First-principles data

Crystal, Symmetry, Functional, Total (electronic + ionic) dielectric constant
Ca1 F6 Li1 Sc1, "P3, No. 143", DFT (r2SCAN), 15